Relaxed structures from a DFT study of these cases:
- an O vacancy with 2 N in place of 2 O beside it near the interface of amorphous HfO2 on amorphous Al2O3
- an O vacancy near the interface of amorphous HfO2 on amorphous Al2O3

They can include metastable forms and reference structures, such as a clean host or a free molecule. Learned potentials proposed many of the starting structures, and made any amorphous part.

A periodic cell (Al52Hf40N2O155, charge +4), relaxed in r2SCAN:
249
Lattice="11 0 0 0 11 0 0 0 23.3476" pbc="T T T"
Al 3.333 7.155 0.031
O 0.772 4.49 0.146
Hf 0.089 6.527 0.244
Hf 1.221 9.457 0.323
Hf 4.709 2.255 0.443
O 9.684 3.094 0.517
O 3.787 5.447 0.549
O 2.459 0.124 0.592
O 7.131 7.234 0.654
Hf 8.189 1.847 0.812
Hf 4.519 9.992 1.028
O 10.099 8.221 1.147
Hf 8.098 8.919 1.062
O 1.812 7.591 1.191
O 4.426 7.824 1.365
O 8.601 10.979 1.475
O 7.52 4.955 1.571
O 0.96 1.882 1.665
Hf 5.43 5.789 1.779
O 6.34 9.791 1.779
O 5.096 3.732 1.941
O 4.445 1.103 2.034
O 10.227 5.635 2.027
Hf 0.058 3.711 2.106
O 0.952 9.811 2.366
Hf 2.308 0.657 2.747
O 7.105 1.785 2.673
O 1.731 4.356 2.849
O 3.521 9.898 2.841
Hf 2.955 7.962 3.072
Hf 10.732 8.265 3.126
O 8.466 9.026 3.147
Hf 8.478 5.274 3.297
Hf 7.398 10.878 3.293
O 4.022 6.3 3.405
O 9.552 3.482 3.539
O 6.643 6.478 3.455
Hf 5.231 2.583 3.639
O 1.269 7.089 3.616
O 3.39 1.815 4.09
O 9.444 6.969 4.173
O 7.085 4.035 4.341
O 1.164 0.831 4.406
Hf 2.531 5.105 4.418
O 8.889 0.544 4.518
O 4.454 4.188 4.531
Hf 7.45 7.99 4.693
O 6.32 9.8 4.691
O 10.797 9.114 4.949
Hf 8.353 2.52 5.021
O 6.374 1.659 5.227
O 3.104 8.257 5.273
Hf 10.687 0.072 5.449
Hf 5.728 5.596 5.355
O 1.754 3.537 5.469
O 7.761 6.14 5.726
O 5.697 7.609 5.761
O 1.242 6.083 5.874
Hf 2.497 1.641 6.004
Hf 4.662 9.364 6.004
O 4.067 0.277 6.087
O 10.225 2.053 6.149
Hf 10.32 7.231 6.116
O 10.008 5.161 6.248
O 8.554 8.702 6.192
O 3.827 5.679 6.483
O 1.338 0.036 6.829
O 4.127 2.789 6.756
O 8.136 3.212 6.909
Hf 0.681 4.255 6.994
Hf 2.551 7.214 7.048
Hf 5.556 1.357 7.158
O 6.203 5.047 7.291
O 0.76 8.211 7.32
O 9.833 10.687 7.425
Hf 8.28 5.146 7.467
O 7.63 0.892 7.637
Hf 7.867 9.905 7.603
O 5.817 10.153 7.631
O 1.574 2.513 7.819
O 9.357 7.007 7.907
O 3.64 8.763 7.87
Hf 9.399 1.821 8.036
Hf 4.496 4.326 8.037
O 1.76 5.477 8.299
O 10.167 3.826 8.414
Hf 0.578 9.976 8.352
O 3.923 0.969 8.736
O 5.825 2.822 8.677
O 10.956 0.859 9.412
O 8.37 9.397 9.421
Hf 4.248 10.076 9.438
O 4.213 5.905 9.468
Hf 2.007 1.706 9.643
O 3.36 3.453 9.648
O 8.314 5.409 9.597
O 2.062 10.431 9.686
Hf 9.405 7.431 9.867
O 0.016 8.672 9.931
O 8.914 2.253 10.008
O 5.737 8.593 10.064
Hf 2.312 5.249 10.208
Hf 9.647 4.129 10.319
O 5.814 0.187 10.431
Hf 5.051 2.176 10.421
O 2.274 7.254 10.512
O 0.901 3.728 10.556
O 10.512 6.036 10.919
Hf 4.439 7.304 10.919
Hf 7.154 9.773 11.059
O 3.395 1.335 11.194
O 3.609 9.194 11.238
Hf 10.104 0.949 11.349
O 8.286 7.891 11.435
Hf 1.508 9.01 11.388
O 5.231 3.642 11.631
O 1.055 1.527 11.774
O 8.149 0.44 11.882
O 5.944 6.496 12.138
O 10.875 10.168 12.107
O 3.43 5.726 12.184
N 9.979 3.076 12.307
Al 0.875 3.321 12.313
Al 5.15 4.983 12.726
Al 10.702 6.268 12.659
Al 2.655 1.203 12.781
Al 7.39 7.293 12.849
O 0.939 7.554 12.884
O 6.806 9.081 12.941
O 0.891 5.004 13.088
O 2.094 10.388 13.233
O 8.968 6.075 13.257
Al 8.121 1.344 13.425
O 2.25 2.94 13.415
O 6.679 2.551 13.512
Al 2.393 6.582 13.48
O 4.234 0.649 13.616
O 9.128 3.092 13.563
O 9.859 0.839 13.72
N 6.588 4.007 13.851
O 3.505 8.001 13.873
Al 0.313 10.626 13.859
Al 8.327 4.644 14.089
Al 3.614 9.916 14.218
Al 5.549 1.462 14.396
O 4.733 5.566 14.442
O 6.989 0.402 14.508
Al 6.815 9.634 14.608
O 6.873 7.181 14.665
Al 1.684 4.096 14.756
O 0.984 1.104 14.936
Al 10.479 2.087 14.948
Al 4.887 7.369 14.91
O 2.185 5.802 15.093
O 5.166 9.309 15.128
O 10.758 9.63 15.2
O 10.95 3.798 15.306
Al 5.491 4.305 15.387
O 8.18 9.189 15.64
O 5.141 2.563 15.721
O 8.489 5.023 15.806
O 3.224 10.77 15.78
Al 8.205 7.387 15.922
O 2.471 3.144 16.041
Al 2.323 1.293 16.082
O 9.976 7.042 16.101
O 9.57 1.299 16.227
Al 10.311 5.157 16.442
Al 9.308 10.42 16.365
Al 0.067 8.431 16.489
O 4.295 7.153 16.582
Al 2.424 6.262 16.835
O 5.913 4.843 17.013
O 1.647 7.907 17.137
Al 4.303 10.239 17.129
O 0.801 5.499 17.318
Al 7.702 4.673 17.428
Al 5.569 2.226 17.452
O 7.28 2.817 17.467
O 7.385 7.046 17.457
O 5.43 0.53 17.643
Al 8.587 1.666 17.63
O 10.364 9.685 17.612
O 8.069 10.994 17.627
Al 5.607 7.471 17.748
O 2.637 1.491 17.781
Al 2.608 3.339 17.837
O 9.627 4.396 17.949
O 5.528 9.181 17.894
O 3.253 5.108 17.953
O 2.922 10.031 18.242
O 4.453 3.096 18.553
Al 4.948 4.91 18.576
Al 6.767 10.298 18.611
Al 2.09 8.607 18.719
O 1.187 3.49 18.92
Al 0.23 5.019 19.013
O 9.225 2.058 19.188
O 7.668 5.121 19.158
O 5.354 6.55 19.191
Al 10.692 10.351 19.239
Al 2.688 0.474 19.319
Al 8.007 6.993 19.303
O 7.583 8.872 19.437
O 0.854 0.623 19.514
O 9.727 6.933 19.498
Al 8.868 3.844 19.654
O 0.676 8.975 19.696
O 1.14 6.257 19.949
O 3.087 7.895 19.951
O 6.732 0.423 20.11
Al 0.973 2.283 20.205
O 2.726 1.966 20.347
O 5.368 4.431 20.352
O 9.461 10.756 20.403
Al 3.966 3.174 20.478
Al 0.007 7.542 20.475
O 3.811 10.629 20.546
Al 8.294 1.26 20.556
O 10.34 4.237 20.55
Al 2.706 6.296 20.798
O 7.87 3.032 20.895
Al 5.759 6.107 21.029
O 7.292 7.016 21.034
O 2.98 4.518 21.148
Al 7.274 8.772 21.17
Al 4.009 8.872 21.155
Al 5.318 0.283 21.282
O 5.09 2.222 21.467
O 5.685 9.378 21.549
Al 6.409 3.489 21.675
O 4.346 6.966 21.742
O 0.472 2.385 21.92
Al 9.586 10.624 22.148
O 0.118 8.08 22.185
O 8.526 1.011 22.333
Al 10.415 3.86 22.348
O 1.961 6.337 22.447
O 8.422 9.304 22.428
O 6.42 5.106 22.455
O 9.488 5.547 22.714
O 3.141 8.964 22.792
Al 2.528 4.546 22.93
O 0.136 10.944 22.886
O 5.186 0.362 23.065
O 2.839 2.773 23.249
Al 1.36 1.514 23.277
O 6.639 2.715 23.323
Al 7.827 5.74 23.318

A periodic cell (Al52Hf40N2O155, charge +4), relaxed in r2SCAN:
249
Lattice="11 0 0 0 11 0 0 0 23.3476" pbc="T T T"
Al 3.318 7.152 0.011
O 0.741 4.5 0.13
Hf 0.081 6.549 0.184
Hf 1.18 9.442 0.348
Hf 4.657 2.258 0.423
O 9.658 3.127 0.52
O 3.767 5.428 0.527
O 2.407 0.117 0.606
O 7.16 7.263 0.669
Hf 8.167 1.873 0.793
Hf 8.132 8.948 1.035
Hf 4.511 9.985 0.989
O 10.149 8.251 1.139
O 1.816 7.57 1.176
O 4.433 7.794 1.344
O 8.584 0.014 1.473
O 7.502 4.946 1.515
O 0.9 1.856 1.66
Hf 5.407 5.763 1.734
O 6.347 9.814 1.69
O 5.073 3.717 1.946
O 4.442 1.091 2.018
Hf 0.085 3.708 2.07
O 10.277 5.734 2.055
O 0.95 9.72 2.418
Hf 2.237 0.587 2.733
O 7.103 1.835 2.695
O 1.776 4.308 2.77
O 3.518 9.881 2.79
Hf 2.979 7.94 3.032
Hf 10.753 8.059 3.14
O 8.425 9.002 3.113
Hf 8.495 5.288 3.196
Hf 7.381 10.889 3.242
O 4.07 6.277 3.4
O 9.581 3.512 3.518
O 6.681 6.45 3.465
Hf 5.154 2.499 3.601
O 1.349 6.968 3.58
O 3.316 1.78 4.043
O 9.376 6.922 4.254
O 8.898 0.545 4.419
O 1.113 0.745 4.405
Hf 2.525 5.067 4.37
O 4.489 4.143 4.499
O 7.264 4.206 4.497
O 6.181 9.817 4.547
Hf 7.339 8.062 4.645
Hf 8.372 2.514 4.982
O 10.766 8.998 4.95
O 6.376 1.732 5.202
O 3.04 8.298 5.216
Hf 5.699 5.593 5.267
O 1.692 3.498 5.406
Hf 10.612 10.979 5.418
O 5.598 7.607 5.649
O 1.268 5.978 5.795
Hf 2.453 1.604 5.963
O 8.392 9.034 6.041
Hf 4.622 9.363 5.983
O 4.067 0.275 6.053
O 10.178 1.961 6.105
O 7.817 6.493 6.068
Hf 9.905 7.489 6.271
O 3.809 5.691 6.38
O 4.12 2.747 6.677
O 1.335 10.977 6.815
O 8.238 3.247 6.905
O 10.048 5.543 6.872
Hf 2.454 7.209 6.912
Hf 0.74 4.307 6.988
Hf 5.573 1.332 7.123
O 6.129 4.976 7.165
O 0.63 8.106 7.365
O 9.85 10.588 7.422
O 7.632 0.821 7.539
Hf 8.131 5.118 7.513
O 5.817 10.116 7.632
O 1.668 2.532 7.736
O 3.572 8.754 7.821
Hf 7.899 9.805 7.839
Hf 4.407 4.295 7.918
Hf 9.393 1.727 7.996
O 1.919 5.436 8.245
O 8.92 7.881 8.175
Hf 0.612 9.918 8.34
O 10.402 3.578 8.431
O 5.813 2.808 8.616
O 3.911 0.948 8.708
O 10.987 0.849 9.267
Hf 4.262 10.065 9.375
Hf 2.021 1.701 9.544
O 8.605 5.398 9.482
O 4.352 5.878 9.466
O 3.409 3.446 9.562
O 2.079 10.421 9.702
O 8.555 10.213 9.799
O 8.838 2.267 9.956
Hf 9.489 7.358 10.016
O 5.882 8.646 9.989
O 0.047 8.688 10.032
Hf 9.899 3.939 10.239
Hf 2.469 5.31 10.197
Hf 5.025 2.249 10.396
O 2.378 7.304 10.409
O 5.736 0.245 10.488
O 1.085 3.774 10.535
Hf 4.58 7.327 10.857
O 10.565 5.912 10.99
Hf 9.918 0.563 11.068
O 3.295 1.458 11.183
O 3.714 9.185 11.202
Hf 7.095 9.934 11.185
O 8.323 7.95 11.44
Hf 1.585 9.004 11.428
O 0.917 1.515 11.623
O 5.236 3.745 11.551
O 8.143 0.496 12.107
N 10.57 2.253 12.132
O 6.016 6.532 12.132
O 3.466 5.78 12.173
O 10.858 10.176 12.197
Al 1.059 3.321 12.271
Al 5.223 5.013 12.733
Al 10.733 6.186 12.73
Al 2.737 1.175 12.816
O 1.041 7.433 12.794
Al 7.447 7.311 12.903
O 6.84 9.106 13.02
O 0.784 4.832 13.142
O 2.152 10.426 13.143
O 8.98 5.972 13.294
O 2.334 2.885 13.396
O 6.6 2.548 13.458
Al 2.523 6.652 13.518
O 4.294 0.624 13.578
Al 8.157 1.304 13.69
N 6.575 4.001 13.84
O 3.575 8.064 13.88
Al 0.287 10.587 13.942
O 9 2.831 14.12
Al 8.364 4.487 14.208
Al 3.62 9.943 14.227
Al 5.525 1.503 14.423
O 4.758 5.626 14.431
O 9.577 0.352 14.466
O 6.9 0.426 14.678
O 6.885 7.248 14.71
Al 6.832 9.65 14.704
O 0.923 1.142 14.85
Al 1.619 4.104 14.757
Al 4.936 7.414 14.95
O 0.312 9.239 14.968
Al 10.384 2.136 15.083
O 2.186 5.808 15.064
O 5.159 9.351 15.22
O 10.935 3.869 15.386
Al 5.497 4.345 15.388
O 5.122 2.615 15.741
O 8.244 9.215 15.683
O 3.21 10.844 15.746
O 8.439 5.101 15.87
O 2.426 3.148 16.021
Al 8.227 7.414 15.983
Al 2.237 1.31 16.067
O 9.976 7.049 16.173
Al 9.255 10.658 16.267
Al 0.12 8.431 16.443
Al 10.29 5.195 16.49
O 9.856 1.483 16.614
O 4.3 7.165 16.593
Al 2.404 6.263 16.834
O 5.891 4.874 17.029
Al 4.312 10.26 17.079
O 1.666 7.881 17.173
O 0.804 5.497 17.34
O 10.403 9.819 17.403
Al 5.564 2.259 17.461
O 7.267 2.873 17.542
Al 7.675 4.729 17.477
O 7.356 7.082 17.5
O 8.046 0.112 17.607
O 5.406 0.564 17.653
Al 8.62 1.777 17.747
O 2.585 1.513 17.763
Al 2.564 3.353 17.818
Al 5.583 7.509 17.773
O 3.234 5.11 17.942
O 5.522 9.219 17.907
O 9.603 4.461 18.016
O 2.929 10.052 18.204
O 4.422 3.107 18.562
Al 4.915 4.93 18.573
Al 6.753 10.365 18.591
Al 2.086 8.64 18.699
O 1.169 3.499 18.942
Al 0.225 5.024 19.025
Al 10.648 10.399 19.102
O 7.627 5.179 19.21
O 5.294 6.577 19.205
Al 2.668 0.487 19.284
O 9.22 2.153 19.312
Al 7.974 7.049 19.32
O 7.55 8.929 19.446
O 0.836 0.623 19.491
O 9.676 7.001 19.532
O 0.612 9.01 19.586
Al 8.841 3.933 19.723
O 1.11 6.291 19.943
O 3.033 7.941 19.977
O 6.712 0.479 20.12
Al 0.944 2.265 20.192
O 2.7 1.961 20.348
O 9.445 10.791 20.333
Al 3.93 3.185 20.45
O 5.343 4.452 20.353
Al 10.994 7.6 20.434
O 3.788 10.642 20.528
Al 8.267 1.318 20.592
O 10.331 4.318 20.585
Al 2.675 6.318 20.78
O 7.861 3.11 20.988
Al 5.721 6.134 21.015
O 2.952 4.532 21.129
O 7.248 7.057 21.059
Al 7.245 8.817 21.172
Al 3.979 8.903 21.159
Al 5.281 0.316 21.261
O 5.05 2.255 21.468
O 5.656 9.409 21.576
Al 6.355 3.528 21.69
O 4.312 6.985 21.737
O 0.425 2.385 21.907
Al 9.605 10.632 22.067
O 0.132 8.118 22.154
O 8.54 1.013 22.336
Al 10.384 3.869 22.339
O 1.94 6.336 22.434
O 8.441 9.323 22.396
O 6.347 5.147 22.481
O 9.461 5.576 22.726
O 3.119 8.973 22.804
Al 2.496 4.542 22.902
O 0.125 10.941 22.871
O 5.113 0.388 23.037
O 2.781 2.768 23.243
Al 1.311 1.496 23.259
O 6.593 2.717 23.327
Al 7.794 5.787 23.27

A periodic cell (Al52Hf40N2O155, charge +1, net moment 1 μB), relaxed in r2SCAN:
249
Lattice="11 0 0 0 11 0 0 0 23.3476" pbc="T T T"
Al 3.334 7.142 0.03
O 0.778 4.498 0.156
Hf 0.08 6.536 0.246
Hf 1.21 9.476 0.339
O 2.438 0.147 0.541
Hf 4.73 2.295 0.46
O 9.695 3.069 0.512
O 3.785 5.439 0.547
O 7.133 7.235 0.635
Hf 8.195 1.829 0.809
Hf 4.527 9.98 0.967
O 10.08 8.226 1.148
Hf 8.084 8.919 1.065
O 1.762 7.583 1.185
O 4.436 7.815 1.345
O 8.607 10.969 1.472
O 7.502 4.977 1.61
O 0.998 1.93 1.67
O 6.333 9.802 1.776
Hf 5.392 5.823 1.859
O 4.425 1.152 2.026
O 5.094 3.757 1.975
O 10.215 5.653 2.034
Hf 0.067 3.755 2.15
O 0.92 9.829 2.365
Hf 2.341 0.705 2.747
O 7.082 1.763 2.661
O 3.472 9.936 2.669
O 1.668 4.405 3.003
Hf 2.921 8.014 3.094
Hf 10.691 8.29 3.142
O 8.45 9.02 3.159
Hf 7.385 10.865 3.33
Hf 8.449 5.283 3.357
O 3.946 6.309 3.379
O 9.538 3.489 3.545
O 6.604 6.484 3.501
Hf 5.27 2.624 3.687
O 1.218 7.139 3.725
O 3.449 1.817 4.13
O 9.436 6.983 4.207
O 7.069 4.002 4.347
O 1.194 0.885 4.399
O 8.904 0.548 4.52
O 4.473 4.237 4.59
Hf 2.563 5.171 4.558
O 6.32 9.78 4.707
Hf 7.46 7.977 4.755
O 3.207 8.542 4.998
O 10.786 9.148 4.971
Hf 8.347 2.515 5.057
O 6.401 1.64 5.265
Hf 10.723 0.113 5.459
O 1.827 3.554 5.538
Hf 5.723 5.59 5.542
O 7.749 6.076 5.719
O 5.715 7.603 5.863
Hf 2.563 1.655 6.05
O 10.08 5.162 6.149
O 1.382 6.107 6.09
Hf 10.546 7.233 6.108
Hf 4.623 9.342 6.056
O 4.123 0.31 6.165
O 10.233 2.069 6.186
O 8.535 8.704 6.235
O 3.834 5.692 6.62
O 1.386 0.058 6.784
O 4.211 2.835 6.87
O 8.118 3.222 6.908
Hf 0.666 4.224 7.042
Hf 5.587 1.36 7.292
O 6.269 5.036 7.439
O 0.909 8.227 7.372
O 9.88 10.695 7.412
Hf 8.384 5.155 7.469
Hf 7.891 9.955 7.606
O 7.678 0.949 7.734
Hf 2.582 6.979 7.698
O 5.848 10.231 7.696
O 1.574 2.487 7.837
O 9.504 6.993 7.835
O 3.665 8.76 7.896
Hf 9.444 1.86 8.099
Hf 4.597 4.241 8.275
Hf 0.662 10.011 8.343
O 10.083 3.858 8.375
O 1.5 5.4 8.493
O 3.879 1 8.776
O 5.832 2.726 8.947
O 4.031 6.033 9.232
O 10.981 0.852 9.381
O 8.382 9.415 9.395
Hf 4.25 10.131 9.457
O 8.332 5.504 9.564
Hf 2.053 1.818 9.697
O 3.202 3.603 9.708
O 2.084 10.484 9.744
Hf 9.407 7.468 9.805
O 5.758 8.609 9.937
O 10.975 8.793 9.89
O 2.225 7.35 10.134
O 9.034 2.284 10.159
Hf 9.635 4.209 10.411
Hf 2.14 5.268 10.438
O 5.762 0.113 10.519
O 0.79 3.651 10.507
O 10.624 6.156 10.744
Hf 4.459 7.342 10.75
Hf 5.267 2.179 10.868
Hf 7.15 9.704 11.066
O 3.607 9.13 11.239
Hf 10.125 0.735 11.283
O 3.399 1.549 11.341
O 5.207 4.039 11.39
O 8.267 7.877 11.37
Hf 1.479 8.955 11.368
O 8.214 0.294 11.8
O 0.902 1.593 11.856
O 3.503 5.987 12.053
O 5.945 6.742 12.071
O 10.859 10.068 12.099
Al 0.708 3.436 12.32
N 9.923 4.115 12.48
Al 10.633 6.095 12.549
O 1.257 5.193 12.592
O 6.364 1.977 12.682
Al 5.256 5.21 12.652
O 0.928 7.555 12.785
Al 2.521 1.275 12.871
Al 7.455 7.326 12.892
O 6.881 9.117 12.985
O 2.03 10.404 13.178
Al 8.004 1.323 13.342
O 2.12 3.021 13.417
O 9.007 6.393 13.423
Al 2.37 6.576 13.417
O 9.877 0.921 13.512
N 6.757 4.564 13.678
O 4.052 0.681 13.755
Al 0.283 10.669 13.836
Al 8.613 4.483 13.877
O 3.407 8.04 13.961
Al 5.552 1.454 14.167
Al 3.493 9.92 14.234
O 8.562 2.736 14.381
O 4.623 5.601 14.37
O 6.964 0.399 14.547
O 6.735 7.269 14.703
Al 6.8 9.623 14.669
Al 1.719 4.01 14.85
O 0.918 1.162 14.857
Al 10.235 2.132 14.881
Al 4.838 7.394 14.891
O 2.099 5.759 15.037
O 10.94 3.851 15.214
Al 5.676 4.427 15.196
O 5.096 9.396 15.185
O 10.765 9.657 15.184
O 5.326 2.672 15.463
O 8.206 9.128 15.633
O 8.532 5.183 15.758
Al 8.25 7.24 15.81
O 3.003 10.639 15.81
Al 2.202 1.208 16.085
O 2.517 3.05 16.054
O 10.053 7.068 16.139
O 9.716 1.174 16.285
Al 10.333 5.211 16.398
Al 9.317 10.364 16.363
Al 0.108 8.451 16.464
O 4.282 7.145 16.575
Al 2.441 6.242 16.792
O 5.961 4.853 16.909
Al 4.316 10.194 16.999
O 1.672 7.89 17.126
Al 5.616 2.248 17.221
Al 7.751 4.665 17.336
O 0.841 5.459 17.295
O 5.391 0.556 17.443
O 7.329 2.814 17.392
O 7.417 7.068 17.424
Al 8.614 1.635 17.559
O 10.398 9.669 17.619
O 8.056 10.973 17.599
Al 5.644 7.471 17.693
O 2.569 1.437 17.778
Al 2.658 3.279 17.831
O 9.677 4.374 17.907
O 3.273 5.075 17.91
O 5.534 9.184 17.876
O 2.998 9.997 18.251
O 4.509 3.063 18.426
Al 4.99 4.887 18.471
Al 6.771 10.28 18.576
Al 2.125 8.593 18.696
O 1.227 3.466 18.919
Al 0.259 4.979 18.974
O 9.219 2.032 19.14
O 7.694 5.102 19.081
O 5.368 6.528 19.128
Al 8.016 6.991 19.239
Al 10.718 10.333 19.239
Al 2.723 0.439 19.299
O 7.587 8.883 19.427
O 9.726 6.943 19.497
O 0.89 0.586 19.574
Al 8.882 3.823 19.595
O 0.71 8.954 19.689
O 1.145 6.225 19.935
O 3.096 7.875 19.947
O 6.713 0.416 20.067
Al 1.025 2.263 20.204
O 2.787 1.964 20.297
O 5.388 4.411 20.279
Al 4.013 3.18 20.436
O 9.47 10.746 20.39
Al 8.291 1.245 20.51
O 10.34 4.215 20.53
Al 0.021 7.522 20.457
O 3.818 10.616 20.566
Al 2.717 6.279 20.78
O 7.883 3.017 20.852
Al 5.768 6.087 20.969
O 7.286 7.006 20.971
O 3.01 4.506 21.137
Al 7.272 8.75 21.153
Al 4.018 8.854 21.151
Al 5.327 0.29 21.276
O 5.116 2.229 21.447
Al 6.438 3.478 21.648
O 5.691 9.372 21.572
O 4.364 6.948 21.721
O 0.51 2.394 21.914
Al 9.563 10.615 22.138
O 0.101 8.062 22.172
O 8.495 1 22.307
Al 10.414 3.859 22.345
O 6.449 5.095 22.394
O 1.97 6.332 22.428
O 8.408 9.293 22.421
O 9.473 5.522 22.723
O 3.137 8.946 22.785
Al 2.535 4.551 22.917
O 0.097 10.935 22.898
O 5.205 0.399 23.058
O 2.859 2.788 23.243
Al 1.377 1.541 23.286
O 6.662 2.738 23.319
Al 7.811 5.714 23.344
